Calculated properties

- Sr3Ce2ZrP6 (C2/m): r2SCAN+rVV10 minimum zirconium–phosphorus bond distance d_min 2.73 angstrom, minimum cerium–phosphorus bond distance d_min 2.84 angstrom, minimum strontium–phosphorus bond distance d_min 3.05 angstrom
- YIrAl4Ge2 (R-3m): r²SCAN minimum iridium–aluminum bond distance d_min 2.51 angstrom, minimum aluminum–germanium bond distance d_min 2.58 angstrom, minimum yttrium–germanium bond distance d_min 2.95 angstrom
- Rb2CdSiS4 (Fddd): r2SCAN+rVV10 minimum silicon–sulfur bond distance d_min 2.15 angstrom, minimum cadmium–sulfur bond distance d_min 2.51 angstrom, minimum rubidium–sulfur bond distance d_min 3.44 angstrom
- TbHS (P-6m2): r²SCAN minimum terbium–hydrogen bond distance d_min 2.17 angstrom, minimum terbium–sulfur bond distance d_min 2.87 angstrom
- YAmN2 (R-3m): r²SCAN minimum yttrium–nitrogen bond distance d_min 2.46 angstrom, minimum americium–nitrogen bond distance d_min 2.48 angstrom
- Fe3Zn2 (P-1): r²SCAN distance between nearest iron atoms 2.40 angstrom, minimum iron–zinc bond distance d_min 2.52 angstrom
- ZrTa2B4 (Immm): r²SCAN distance between nearest boron atoms 1.86 angstrom, minimum tantalum–boron bond distance d_min 2.40 angstrom, minimum zirconium–boron bond distance d_min 2.49 angstrom
- Cs3AsBr6 (P21/c): r2SCAN+rVV10 minimum arsenic–bromine bond distance d_min 2.65 angstrom, minimum cesium–bromine bond distance d_min 3.42 angstrom
- TiAsS (Immm): r²SCAN distance between nearest arsenic atoms 2.41 angstrom, minimum titanium–sulfur bond distance d_min 2.46 angstrom
- ZnIn2Cl8 (C2/m): r2SCAN+rVV10 minimum zinc–chlorine bond distance d_min 2.43 angstrom, minimum indium–chlorine bond distance d_min 2.46 angstrom
- Ba2CaCu2CdO6 (P4/mmm): r²SCAN minimum copper–oxygen bond distance d_min 1.93 angstrom, minimum cadmium–oxygen bond distance d_min 1.96 angstrom, minimum calcium–oxygen bond distance d_min 2.48 angstrom, minimum barium–oxygen bond distance d_min 2.72 angstrom
- Ba2SrRuO6 (Fm-3m): r²SCAN minimum ruthenium–oxygen bond distance d_min 1.91 angstrom, minimum strontium–oxygen bond distance d_min 2.36 angstrom, minimum barium–oxygen bond distance d_min 3.03 angstrom
- Li2LaPrO2Se2 (P4mm): r²SCAN minimum lanthanum–oxygen bond distance d_min 2.37 angstrom, minimum praseodymium–oxygen bond distance d_min 2.37 angstrom, minimum lithium–selenium bond distance d_min 2.55 angstrom
- HgIn2IBr (C2/m): r2SCAN+rVV10 minimum indium–bromine bond distance d_min 2.88 angstrom, distance between nearest mercury atoms 3.02 angstrom, minimum mercury–indium bond distance d_min 3.11 angstrom, minimum indium–iodine bond distance d_min 3.16 angstrom
- RhPdGe2 (P2_1/m): r²SCAN minimum rhodium–germanium bond distance d_min 2.43 angstrom, minimum palladium–germanium bond distance d_min 2.51 angstrom
- Au2Bi2Sb (R-3m): r2SCAN+rVV10 minimum gold–antimony bond distance d_min 2.85 angstrom, minimum gold–bismuth bond distance d_min 2.90 angstrom
- CrMnCo2 (P4/mmm): r²SCAN distance between nearest cobalt atoms 2.49 angstrom, minimum chromium–manganese bond distance d_min 2.49 angstrom
- CsRbTlF3 (P2_1/m): r²SCAN minimum thallium–fluorine bond distance d_min 2.40 angstrom, minimum rubidium–fluorine bond distance d_min 2.67 angstrom, minimum cesium–fluorine bond distance d_min 2.97 angstrom
- K3Pm2TbTe6 (C2/m): r2SCAN+rVV10 minimum terbium–tellurium bond distance d_min 3.11 angstrom, minimum promethium–tellurium bond distance d_min 3.16 angstrom, minimum potassium–tellurium bond distance d_min 3.47 angstrom
- Th2Ni2Te (C2/m): r²SCAN distance between nearest nickel atoms 2.34 angstrom, minimum thorium–nickel bond distance d_min 2.73 angstrom, minimum thorium–tellurium bond distance d_min 3.30 angstrom
- GeNb4Te4 (Pbam): r2SCAN+rVV10 distance between nearest germanium atoms 2.44 angstrom, minimum germanium–niobium bond distance d_min 2.65 angstrom, minimum niobium–tellurium bond distance d_min 2.83 angstrom
- Nb5Rh (Cmmm): r²SCAN distance between nearest niobium atoms 2.80 angstrom, minimum niobium–rhodium bond distance d_min 2.80 angstrom
- Ti6CP2 (C2/m): r²SCAN minimum titanium–carbon bond distance d_min 2.10 angstrom, minimum titanium–phosphorus bond distance d_min 2.49 angstrom
- SrPt2GaSn (P2_1/m): r²SCAN minimum platinum–gallium bond distance d_min 2.55 angstrom, minimum platinum–tin bond distance d_min 2.67 angstrom, minimum strontium–platinum bond distance d_min 3.18 angstrom
- LaZnF5 (C2/c): r²SCAN minimum zinc–fluorine bond distance d_min 1.95 angstrom, minimum lanthanum–fluorine bond distance d_min 2.29 angstrom
- ScTaPt6 (P4/mmm): r²SCAN distance between nearest platinum atoms 2.77 angstrom, minimum tantalum–platinum bond distance d_min 2.77 angstrom, minimum scandium–platinum bond distance d_min 2.81 angstrom
- Mg8Ga2Ge (C2/m): r²SCAN minimum magnesium–gallium bond distance d_min 2.73 angstrom, minimum magnesium–germanium bond distance d_min 2.76 angstrom
- TbIrSi (Pnma): r²SCAN minimum iridium–silicon bond distance d_min 2.46 angstrom, minimum terbium–silicon bond distance d_min 2.96 angstrom
- Cs3RbRh2O6 (C2/m): r2SCAN+rVV10 minimum rhodium–oxygen bond distance d_min 1.76 angstrom, minimum rubidium–oxygen bond distance d_min 2.74 angstrom, minimum cesium–oxygen bond distance d_min 2.92 angstrom
- Ca2Ir2In3Al (Cm): r²SCAN minimum iridium–aluminum bond distance d_min 2.55 angstrom, minimum iridium–indium bond distance d_min 2.71 angstrom, minimum calcium–iridium bond distance d_min 2.90 angstrom
- TlCdSnCl5 (C2/c): r2SCAN+rVV10 minimum cadmium–chlorine bond distance d_min 2.47 angstrom, minimum tin–chlorine bond distance d_min 2.74 angstrom, minimum thallium–chlorine bond distance d_min 3.05 angstrom
- Ag3BiO3 (I41): r²SCAN minimum bismuth–oxygen bond distance d_min 2.06 angstrom, minimum silver–oxygen bond distance d_min 2.13 angstrom